When Ba2ZnP2 (space group Cmc21) is calculated with r²SCAN+rVV10 and r²SCAN, the mean optical dielectric constant is 8.76.
We ran r2SCAN on 1T-zirconium(IV) selenide and found that its mean optical dielectric constant is 10.60, its average static dielectric constant is 35.9, its average polar optical phonon (POP) energy is 28 meV and its average phonon energy is 18 meV.
When RbLi2(BH4)3 (space group #180) is calculated with r2SCAN, the mean optical dielectric constant is 2.40.
We ran r²SCAN+rVV10 and r²SCAN on Ca$_2$ZnBiSb (space group #36) and found that its mean optical dielectric constant is 12.88.
When LTON (space group #24) is calculated with r2SCAN, the mean optical dielectric constant is 7.71.
We ran r2SCAN on BaLaScO$_4$ (space group #107) and found that its mean optical dielectric constant is 4.46.
When α-P3N5 (space group C2/c) is calculated with r2SCAN, the mean optical dielectric constant is 3.80, the average static dielectric constant is 7.8, the average polar optical phonon (POP) energy is 103 meV and the average phonon energy is 80 meV. Experimentally, P3N5 (amorphous) has a static permittivity of 4.4 (film, 298 K, plasma-deposited, independent of frequency).
We ran r2SCAN on MgAgAs-type ScAuSn and found that its mean optical dielectric constant is 18.21.
When BaCa$_2$ZnS$_4$ (space group #63) is calculated with r2SCAN, the mean optical dielectric constant is 4.80.
When BaCaSi (space group #62) is calculated with r2SCAN, the mean optical dielectric constant is 14.07.
When AgIn$_2$PSe$_2$ (space group #119) is calculated with r²SCAN+rVV10 and r²SCAN, the mean optical dielectric constant is 9.07.
We ran r²SCAN+rVV10 and r²SCAN on kawazulite (Bi$_2$Te$_2$Se) and found that its mean optical dielectric constant is 19.92.
When Mg5TeSe4 (space group P3m1) is calculated with r²SCAN+rVV10 and r²SCAN, the mean optical dielectric constant is 4.43.
We ran r2SCAN on Cu$_2$ZnIn$_2$S$_5$ (space group #8) and found that its mean optical dielectric constant is 8.13.
When MgB7 (space group Imma) is calculated with r2SCAN, the mean optical dielectric constant is 8.60, the average static dielectric constant is 34.3, the average polar optical phonon (POP) energy is 19 meV and the average phonon energy is 80 meV.
When In$_3$AsSe$_3$ (space group #31) is calculated with r²SCAN+rVV10 and r²SCAN, the mean optical dielectric constant is 7.93.
We ran r²SCAN+rVV10 and r²SCAN on ordered GaSb$_{0.5}$As$_{0.5}$ (space group #122) and found that its mean optical dielectric constant is 13.50.
We ran r2SCAN on Cu$_2$ZnSiTe$_2$S$_2$ (space group #42) and found that its mean optical dielectric constant is 8.79.
We ran r2SCAN on lead zirconium oxide (space group #38) and found that its mean optical dielectric constant is 5.49. In the lab, PbZrO3 (Pbam) shows an electronic permittivity of 4.8.
We ran r2SCAN on Ba$_3$GeO$_4$ (space group #31) and found that its mean optical dielectric constant is 4.15.
We ran r2SCAN on MgAgP (space group F-43m) and found that its mean optical dielectric constant is 11.85.
We ran r2SCAN on BeZnSn$_2$As$_4$ (space group #121) and found that its mean optical dielectric constant is 12.69.
When ordered Ba$_{1.5}$Sr$_{0.5}$SnO$_3$ (space group #164) is calculated with r2SCAN, the mean optical dielectric constant is 4.41.